compound; space group; theory; result
ISSr; C2/m, no. 12; r²SCAN+rVV10; "shear modulus 8 GPa; Young's modulus 21 GPa"
CdCu₂Se₂SnTe₂; Fmm2, no. 42; HSE06 hybrid DFT; calculated band gap 0.49 eV
triclinic NbS₃; -; r²SCAN+rVV10; energy of a vacancy of S in a face 0.77 eV
La₂MgMoO₆; P1̄, no. 2; r2SCAN meta-GGA; "largest atomic moment 0.99 μB; magnetisation 0.00 T; lead of parallel spins over the best other order -9 meV per magnetic atom"